{"formula": "interstitial C solute atom at the Σ27 asymmetric grain boundary of bcc Mo, (1 -4 1)/(-11 -4 5), 35.4°", "case": "number 2 of 67 candidate sites, most stable first, ranked by a machine-learned force field, solute areal density 0.79 nm⁻²", "xc": "DFT (r2SCAN)", "remark": "the solute changed the boundary's structure", "shortest C–Mo interatomic distance [angstrom]": 2.10, "Bader charge of the C solute [e]": -1.51, "V_Voronoi(C solute) [Å^3]": 10.6}
{"formula": "Heusler Rh2CuSn", "sg": "Fm-3m", "case": "r2SCAN structure", "xc": "r²SCAN + Boltzmann transport with a constant mean free path", "remark": "this method missed its lab check", "295 K ordinary Hall coeff. (low field, − for electrons, + for holes) [×10⁻¹⁰ m³/C]": 4.26}
{"formula": "gas-phase fragmentation of Zr(OH) into atomic zirconium and OH", "xc": "CCSD(T)//ωB97X-D3(BJ)", "remark": "not checked against measurements; an atom's spin-orbit lowering may be too small", "energy required to break the bond at T = 0 K [eV]": 5.30}
{"formula": "(001)-oriented SrRuO3/P4mm-BaTiO3/SrRuO3 heterostructure with SrO-terminated electrodes under short-circuit boundary conditions", "case": "17 cation planes thick, ending in TiO2, cubic perovskite SrRuO3 strained to fit the film, abrupt single-domain model, planes counted from the interface that the polarization points away from", "xc": "r²SCAN+rVV10", "remark": "not checked against measurements", "out-of-plane polar displacement of cations relative to anions in cation layer 1 [angstrom]": 0.10, "out-of-plane polar displacement of cations relative to anions in cation layer 2 [angstrom]": 0.07, "out-of-plane polar displacement of cations relative to anions in cation layer 3 [angstrom]": 0.08, "out-of-plane polar displacement of cations relative to anions in cation layer 4 [angstrom]": 0.07, "out-of-plane polar displacement of cations relative to anions in cation layer 5 [angstrom]": 0.08, "out-of-plane polar displacement of cations relative to anions in cation layer 6 [angstrom]": 0.07}
{"formula": "Si3N4-on-silicon system with (001) substrate orientation", "case": "mean line of the regular N atoms inside the amorphous Si3N4 in a stack", "xc": "PBEsol on HSE06 geometries", "remark": "one small model of the interface", "σ(ΔEB) over atoms for N 1s (initial state) [eV]": 0.38}
{"formula": "amorphous InGaZnO4 quenched at 3 K/ps", "case": "O atom (neighbours Zn at 1.95 Å (which has 4 O), Ga at 1.97 Å (4 O), Zn at 2.02 Å (4 O), Zn at 2.18 Å (5 O)), pristine structure from quench run 2", "xc": "r²SCAN ΔSCF", "remark": "not checked against measurements; a learned potential made the glass", "ΔEB(O 1s) with respect to the pristine-film O average [eV]": 0.31}
{"formula": "(100)-oriented MgO with a clean surface", "case": "ligand transfer O* + NbF5 → O-NbF4* + F*, which hands F to a top Mg atom (originally bonded to 5 O), 1.41 nm² supercell", "xc": "r²SCAN+rVV10", "remark": "the saddle may be that of another motion", "atomic charge of the reacting Mg atom at the transition state from Bader analysis [e]": 1.76, "atomic charge of the reacting O atom at the transition state from Bader analysis [e]": -1.43, "atomic charge of the reacting Nb atom at the transition state from Bader analysis [e]": 3.00, "atomic charge of the reacting F atom at the transition state from Bader analysis [e]": -0.91}
{"formula": "lanthanum-doped wurtzite ZnO (12.5% of the cation sites) with 6.25% compensating cation vacancies", "case": "0 GPa, Zn39La6O48 quasirandom supercell, single configuration, one polar domain", "xc": "hybrid DFT (HSE06)", "remark": "not checked against measurements", "elastic tensor component C11 [GPa]": 164, "elastic tensor component C12 [GPa]": 100, "elastic tensor component C13 [GPa]": 85, "elastic tensor component C33 [GPa]": 170, "elastic tensor component C44 [GPa]": 37}
{"formula": "dissociation of adsorbed CH3CH2CHC into adsorbed CH3CHCHC and H on Rh(111)", "xc": "optB88-vdW//rev-vdW-DF2", "remark": "the same calculation in rev-vdW-DF2 missed its lab check", "energy barrier for the surface reaction from the adsorbed initial state [eV]": 0.83}
{"formula": "rocksalt-structured GaN with substitutional Ge (18.8% of cation sites) and charge-compensating cation vacancies (6.25% of cation sites)", "case": "fully relaxed Ga36Ge9N48 supercell, one special quasi-random structure", "xc": "HSE06 on r²SCAN+rVV10 geometries", "remark": "not checked against measurements", "VBM position with the wurtzite VBM as zero, anion-aligned [eV]": -0.51, "CBO with respect to the wurtzite phase (anion-aligned, positive if higher than in wurtzite) [eV]": -0.86}
{"formula": "gaseous SnH2Cl", "case": "name: chlorodihydridotin", "xc": "r²SCAN-D4//ωB97X-D3(BJ)", "remark": "not checked against measurements", "vertical IP [eV]": 8.80, "adiabatic ionization energy [eV]": 7.95, "E(neutral) − E(anion) with both at the neutral equilibrium geometry [eV]": 1.77, "adiabatic EA [eV]": 2.48, "vertical electron detachment energy of the anion [eV]": 2.90}
{"formula": "non-crystalline SiO2 with 1 mol of OH per 6 mol of Si (simulation cell Si36O75H6)", "case": "one CO molecule, most favorable site in one cell, center to nearest glass atom 3.17 Å before insertion, shortest contact after insertion 3.15 Å for C–O, no thermal motion", "xc": "r²SCAN+rVV10", "remark": "the glass is a bond-switching model", "molecular Bader charge [e]": 0.00, "molecular bond length [angstrom]": 1.136, "largest atomic displacement u_max (glass atoms only) [angstrom]": 0.05, "distortion energy of the glass matrix [eV]": 0.00}